the reaction Ir(C2H4)2(acac)* → Ir(C2H4)(acac)* + C2H4* on Ir(100) (acac: acetylacetonate) was studied in rev-vdW-DF2 (remark: this method puts whole depositions too far uphill), where its reaction energy relative to isolated adsorbed species, without coadsorbate interactions equals -1.24 eV.
Within RPBE//rev-vdW-DF2, adsorbed Si3H8 → adsorbed SiH3SiH2SiH2 + adsorbed H on Co/Si-terminated CoSi(100) bearing 3.2 Me-amd ligands per nm² (1.56 nm² cell, Me-amd: N,N'-dimethylacetamidinate) (remark: not checked against measurements; it may split as it lands; the layer rearranges into a lower form than its reference; the layer has a lower arrangement that the search missed) is found to have a reaction energy relative to isolated adsorbed species, without coadsorbate interactions of -0.21 eV.
Within rev-vdW-DF2, the surface reaction MoCl4* + SiI3* → MoCl3* + SiClI3* on the Si-terminated (10-11) surface of hexagonal MoSi2 (remark: this method puts whole depositions too far uphill; the surface itself rearranges; an adsorbate has partly split) is found to have a reaction energy relative to isolated adsorbed species, without coadsorbate interactions of 0.41 eV.
SiH2Cl2* scission to SiHCl2* + H* on Si-terminated PtSi (011) (axis convention b < a < c) precovered by 5.1 F nm⁻² (cell cross-section 1.58 nm^2) was studied in RPBE//rev-vdW-DF2 (remark: not checked against measurements), where its reaction energy relative to isolated adsorbed species, without coadsorbate interactions equals 0.52 eV.
Within rev-vdW-DF2//r2SCAN+rVV10, the reaction O-H* + GaMe2(OiPr) → O-GaMe(OiPr)* + CH4 (first ligand exchange) on hydroxylated β-Ga2O3(010), with 5.8 terminal OH and 5.8 bridging OH per nm² (1.37 nm² cell) (remark: not checked against measurements; other bonds change too) is found to have a reaction energy from separated reactants to adsorbed products, before desorption of -2.19 eV.
Within r2SCAN on r2SCAN+rVV10 geometries, the reaction Si-C + HBr → Si-Br + H-C of one molecule with one Si-C bond in OSG network (SiCOH) of composition Si32C16O48H32 whose bridging units are 25% CH2 (scissile bond of 1.87 Å chosen to give a low-energy transition structure, attacked Si center bearing 2 O and 2 C, departing C bearing 2 H and 2 Si, angled 109°, 110° and 111° from that bond) (remark: the same calculation in r2SCAN+rVV10 missed its lab check on reaction energies; the glass is a bond-switching model) is found to have a reaction energy ΔE referenced to the isolated molecule and the bare glass, negative if favorable of 0.32 eV.
Within HSE06-D3(BJ)//r2SCAN+rVV10, the reaction Ta-O-H* + GaMe3 → Ta-O-GaMe2* + CH4 (next cycle's ligand exchange; following O-H* + TaCl5 → O-TaCl4* + HCl and then O-TaCl4* + H2O → O-TaCl3(OH)* + HCl and then O-TaCl3(OH)* + H2O → O-TaCl2(OH)2* + HCl and then O-TaCl2(OH)2* + H2O → O-TaCl(OH)3* + HCl and then O-TaCl(OH)3* + H2O → O-Ta(OH)4* + HCl; the grafted Ta is bonded to one O and one OH of the surface) on α-cristobalite SiO2(101) with 4.9 single silanols per nm² (1.63 nm² cell) (remark: not checked against measurements; other bonds change too) is found to have a net energy change from isolated reactants to isolated products of -1.68 eV, a reaction energy from isolated reactants to adsorbed products (before desorption) of -1.89 eV and a desorption energy of the gas-phase product of 0.21 eV.
Within rev-vdW-DF2//r2SCAN+rVV10, the etch step (*Ge)2(*GeH)GeH + H(g) → (*Ge)(*GeH)GeH2 + *Ge• (H• breaking the Ge-Ge back bond) on dimer-reconstructed Ge(100)-(2×1) surface with each dimer atom capped by one H (1.28 nm^2 surface supercell) (remark: not checked against measurements; its electronic state is in doubt) is found to have a reaction energy relative to the separated reactants of -1.17 eV.
The reaction Si-O + HCl → Si-Cl + H-O of one molecule with one Si-O bond in B- and P-doped silica glass with B:P:Si = 3:2:14 (simulated as Si28B6P4O75) (for one 1.61 Å Si–O bond chosen for its low-energy transition state, attacked Si coordinated by 4 O, leaving O by 2 Si, Si–O–Si angle 140°) was studied in PBE0-D3(BJ) on r2SCAN+rVV10 geometries (remark: the same calculation in r2SCAN+rVV10 missed its lab check on reaction energies; the glass is a bond-switching model; the attacked bond doesn't fully break), where its reaction energy ΔE referenced to the isolated molecule and the bare glass, negative if favorable equals 0.60 eV.
Within PBE0-D3(BJ) on r2SCAN+rVV10 geometries, the reaction Y-O + HBr → Y-Br + H-O of one molecule with one Y-O bond in Y2O3 (amorphous) (one reaction site selected for a low transition state, bond length 2.2 Å, 6 O on the attacked Y, 4 Y on the leaving O, angles to that bond at O of 92°, 113° and 136°) (remark: the same calculation in r2SCAN+rVV10 missed its lab check on reaction energies; a learned potential made the glass; other bonds change too; the search is unsure in glasses with a metal; the molecule falls apart with no barrier; includes a lasting rearrangement of the glass) is found to have a reaction energy ΔE referenced to the isolated molecule and the bare glass, negative if favorable of -1.34 eV.
the reaction Ta(NH3)Cp2* → TaCp2* + NH3* on N-terminated ε-TaN(10-11) was studied in optB88-vdW//rev-vdW-DF2 (remark: this method puts whole depositions too far uphill), where its reaction energy relative to isolated adsorbed species, without coadsorbate interactions equals -1.28 eV.
The ligand transfer F* + Al(C2H5)3 → C2H5* + AlF(C2H5)2, which hands C2H5 to a top Al atom (originally bonded to 3 O and 3 F) on fluorinated α-Al2O3(0001) with 15.3 F/nm² (1.37 nm^2 surface supercell) was studied in rev-vdW-DF2//r2SCAN+rVV10 (remark: not checked against measurements; a surface atom is also pulled from its site), where its reaction energy from the separated reactants to the adsorbed products, before desorption equals 0.12 eV.
The etch step (*Si)Si(OH)3 + HF(g) → *SiH + SiF(OH)3(g) (HF breaking the last Si-Si back bond; once the site has reacted with 2 H2O) on H-Si(110) surface with each top Si atom singly terminated (supercell cross-section 1.25 nm²) was studied in HSE06-D3(BJ)//r2SCAN+rVV10 with a ωB97M-V cluster correction (remark: not checked against measurements; may include the relief of strain in an etched pit), where its net energy change from isolated reactants to isolated products equals -2.89 eV, its reaction energy from separated reactants to adsorbed products equals -3.20 eV and its desorption energy of the gas-phase product equals 0.31 eV.
The reaction W-O + HF → W-F + H-O of one molecule with one W-O bond in WO3 (amorphous) (one representative site, d(W–O) = 1.93 Å, ∠W–O–W = 109°, attacked W bound to 6 O, leaving O to 2 W) was studied in r2SCAN+rVV10 (remark: this method missed its lab check on reaction energies; a learned potential made the glass; its cells are open ones, with large voids; the search is unsure in glasses with a metal; the attacked bond doesn't fully break), where its reaction energy ΔE referenced to the isolated molecule and the bare glass, negative if favorable equals -0.39 eV.
The reaction CH3* + H* → CH4(g) (recombinative desorption) at two top atoms that face each other across a trough (Ga-CH3 and Sb-H) on otherwise clean GaSb(110) surface (periodic surface cell, 1.58 nm²) was studied in HSE06-D3(BJ)//r2SCAN+rVV10 (remark: not checked against measurements), where its reaction energy ΔE_r to the isolated products equals -0.68 eV, its energy change of reaction up to the adsorbed products equals -0.91 eV and its desorption energy of the gaseous product equals 0.23 eV.
Within rev-vdW-DF2, CH3CH2I* → C2H5* + I* on Rh(111) with 2.5 Me-amd per nm² (1.57 nm² cell, Me-amd: N,N'-dimethylacetamidinate) (remark: not checked against measurements) is found to have a reaction energy relative to isolated adsorbed species, without coadsorbate interactions of -1.50 eV.
Within r2SCAN+rVV10, the reaction B-N + H2S → B-SH + H-N of one molecule with one B-N bond in sp²-hybridized amorphous BN (at a typical 1.51 Å bond making B–N–B angles of 102° and 125°, target B bonded to 3 N, leaving N to 3 B) (remark: this method missed its lab check on reaction energies; the glass is a bond-switching model; other bonds change too) is found to have a reaction energy ΔE referenced to the isolated molecule and the bare glass, negative if favorable of 0.94 eV.
CH2CHCH2* dissociation to CH2CHCH* and H* on the Al/Rh-terminated RhAl(110) surface at a preadsorbed AlCl coverage of 5.9 nm⁻² (cell cross-section 1.01 nm^2) was studied in optB88-vdW//rev-vdW-DF2 (remark: not checked against measurements; an adsorbed state may be short-lived), where its reaction energy relative to isolated adsorbed species, without coadsorbate interactions equals 1.16 eV.
the splitting of adsorbed SiFI3 into adsorbed SiI3 and one fluorine adatom on the silicon-terminated (210) face of HfSi (axis lengths b < c < a) was studied in r2SCAN+rVV10//rev-vdW-DF2 (remark: not checked against measurements; an adsorbate has partly split), where its reaction energy relative to isolated adsorbed species, without coadsorbate interactions equals -0.54 eV.
the reaction Hf(HN(CH3)2)(N(CH3)2)3(NH)* → Hf(N(CH3)2)3(NH)* + HN(CH3)2* on Hf/N-terminated HfN(100) was studied in rev-vdW-DF2 (remark: this method puts whole depositions too far uphill), where its reaction energy relative to isolated adsorbed species, without coadsorbate interactions equals -0.45 eV.
Within r2SCAN on r2SCAN+rVV10 geometries, the reaction Si-N + CH3OH → Si-OCH3 + H-N of one molecule with one Si-N bond in amorphous SiBCN (hydrogen content 8 at.%, cell composition Si28B24N54C8H10) (lowest value found among bonds of this type) (remark: the same calculation in r2SCAN+rVV10 missed its lab check on reaction energies; the glass is a bond-switching model; this glass's gap and easiest reactions may be those of defects) is found to have a reaction energy ΔE referenced to the isolated molecule and the bare glass, negative if favorable of -1.87 eV.
Within RPBE//rev-vdW-DF2, the reaction Cu(P(CH3)3)(acac)* + H* → Cu(P(CH3)3)* + Hacac* on Al/Cu-terminated η2-CuAl(001) (axes b < c < a) (Hacac: acetylacetone (enol), acac: acetylacetonate) (remark: this method puts whole depositions too far uphill) is found to have a reaction energy relative to isolated adsorbed species, without coadsorbate interactions of -0.45 eV.
Within optB88-vdW//rev-vdW-DF2, the reaction HCO* → CH* + O* on Si-terminated Mo5Si3(110) (remark: not checked against measurements) is found to have a reaction energy relative to isolated adsorbed species, without coadsorbate interactions of -1.47 eV.
Within ωB97M-V//r2SCAN+rVV10, the ligand transfer F* + MoO2Cl2 → Cl* + MoO2FCl, which hands Cl to a top La atom (originally bonded to 9 F) on (0001)-oriented LaF3 surface (1.33 nm^2 surface supercell) (remark: not checked against measurements; other bonds change too) is found to have a reaction energy from the most stable bound state found to the separated products of 1.45 eV.
Within rev-vdW-DF2, the reaction ZrCp2Cl2* + H* → ZrCp2Cl* + HCl* on Al-terminated D023-ZrAl3(110) (remark: this method puts whole depositions too far uphill) is found to have a reaction energy relative to isolated adsorbed species, without coadsorbate interactions of 1.31 eV.
The reaction Zn(C2H5)2(g) → ZnC2H5* + C2H5* (dissociative adsorption; ZnC2H5 goes to the N atom and C2H5 to the Ga atom) at two top atoms that face each other across a trough (bare Ga and bare N) on clean GaN(10-10) (1.32 nm² cell) was studied in ωB97M-V//r2SCAN+rVV10 (remark: not checked against measurements), where its reaction energy from separated reactants to product equals -2.29 eV.
Within RPBE//rev-vdW-DF2, N2O* → N2* + O* on Cp-precovered Mo(110) (2.3 Cp/nm²) (cell cross-section 1.75 nm^2) (remark: not checked against measurements; an adsorbed state may be short-lived; it may split as it lands) is found to have a reaction energy relative to isolated adsorbed species, without coadsorbate interactions of -2.69 eV.
the reaction AlH(Cp)* → AlH* + (Cp)* on Al/Cu-terminated θ-CuAl2(101) was studied in RPBE//rev-vdW-DF2 (remark: this method puts whole depositions too far uphill), where its reaction energy relative to isolated adsorbed species, without coadsorbate interactions equals 0.50 eV.
Within HSE06-D3(BJ)//r2SCAN+rVV10, the ligand transfer F* + HCl → Cl* + HF, which hands Cl to the added Zn atom (originally bonded to 5 F) on ZnF2(110) carrying one additional ZnF2 formula unit (1.65 nm^2 surface supercell) (remark: not checked against measurements; the product has a lower form) is found to have an energy of reaction between the separated reactants and the separated products of -0.25 eV and a product desorption energy of 0.72 eV.
Within optB88-vdW//rev-vdW-DF2, the reaction CH3N(CH2)CH2* → CH3N(CH)CH2* + H* on Al-terminated Ni2Al3(10-11) (remark: not checked against measurements) is found to have a reaction energy relative to isolated adsorbed species, without coadsorbate interactions of 0.24 eV.
the dissociation of adsorbed CH3CH2I into adsorbed CH2CH2I and H on CH2CHCH2-precovered Ru(0001) (2.9 CH2CHCH2 per nm²) (cell cross-section 1.02 nm^2) was studied in rev-vdW-DF2 (remark: not checked against measurements; an adsorbed state may be short-lived), where its reaction energy relative to isolated adsorbed species, without coadsorbate interactions equals 0.33 eV.
Within r2SCAN+rVV10, the ligand transfer F* + Al(CH3)3 → CH3* + AlF(CH3)2, which hands CH3 to a top Al atom (originally bonded to 6 F; already with 1 CH3 in place of as many F) on alpha-AlF3 (01-12), 6-fold coordinated site (1.92 nm^2 surface supercell) (remark: not checked against measurements; the ligand ends on another atom) is found to have an energy of reaction between the separated reactants and the separated products of 0.76 eV.